compound & space group & case & functional & remark & average volume per atom [Å³ per atom] \\
\hline
ordered CsCdBr₀.₅Cl₂.₅ & Cm & - & r2SCAN+rVV10 & - & 29.1 \\
Co₂NiAl₂ & R3m & - & r2SCAN meta-GGA & - & 11.6 \\
Mg2ZnO3 & I4/mmm & at 4 GPa & PET-MAD-S 1.6 (machine-learned potential) & - & 9.2 \\
Cu2GeS2Se & Imm2 & - & DFT-LDA & - & 18.9 \\
Ba₂CdWO₆ & I4/m & - & N12-SX & - & 14.8 \\
La₃ZnGa₂ & P4/mmm & - & PET-MAD-S 1.6 (machine-learned potential) & - & 26.7 \\
BaTaNbO₆ & Cm & - & r2SCAN meta-GGA & - & 15.7 \\
ordered Ta₅Mo₀.₅W₀.₅ & C2/m & - & DFT (PBEsol) & - & 17.2 \\
Sr₃PCl₃ & Pm3̄m & - & DFT-LDA & - & 28.9 \\
Sr₃SnO₄ & Amm2 & - & r2SCAN meta-GGA & - & 17.1 \\
Ga₄NP₂As & Pm & - & r2SCANh & - & 18.2 \\
Hf₂CSe & P6₃/mmc & - & r2SCAN meta-GGA & - & 15.9 \\
SbScS₂Te & Cm & - & HSE06+D3(BJ) & - & 24.3 \\
ordered Sn₀.₅Ge₀.₂₅Si₀.₂₅ & Pmm2 & at 0.5 GPa & mBEEF & - & 27.5 \\
FePd₂Cu & Fmmm & - & DFT (PBEsol) & - & 13.2 \\
Sr₂ZnCuAs₂ & P6̄m2 & - & HSE06 hybrid DFT & - & 23.5 \\
PtPdNi₄ & F4̄3m & - & HSE06 hybrid DFT & doubtful: the run may have ended in a false, metastable or unconverged electronic or spin state & 12.4 \\
RbBr₃ & P1̄ & - & r2SCAN+SOC & - & 42.4 \\
ordered Sn₀.₂₅Ge₀.₁₂₅Si₀.₆₂₅ & P3m1 & -1.6% biaxial strain in the (0001) plane & DFT (PBEsol) & - & 23.0 \\
La₄PAsBiSb & P2/m & - & DFT (PBEsol) & - & 30.8 \\
GaNbF6 & Fm-3m & - & HSE06 hybrid DFT & - & 23.6 \\
spinel GeSi₂N₄ & - & - & DFT (PBEsol) & - & 8.8 \\
Nb4Ru & Fmmm & - & r2SCAN+rVV10 & - & 17.0 \\
ZrAgZn & P6̄m2 & - & SevenNet-0 (machine-learned potential) & - & 18.6 \\